Simulation summary

According to HSE06, an isolated sheet of arsenic triiodide (AsI3) has an electron affinity of 3.72 eV. According to r2SCAN, the (11-20) surface of w-BN in P63mc (10.2 Å film) has an electron affinity of 2.34 eV. As measured, BN (cubic, F-43m) has an electron affinity of -0.3 eV. At the PBE level, the Co-Ni-Al compound CoNiAl2 in P4/mmm, #123 shows a density of states within about 0.2 eV of the Fermi level of 0.462 states/eV per atom, a mean Fermi velocity of 4.883 10⁵ m/s, a spin polarisation near the Fermi level of 19.28 % and a largest spin moment on one atom of 0.520 μB. At the PBE level, P substituting for S (6-fold site) in AgScS2 in R3m (1 in 14) shows a lattice constant a of 3.772 Å, a lattice constant c of 20.62 Å, a mean distance from the doped site to its 6 nearest neighbours of 2.552 Å and a change in volume per atom of 0.253 %.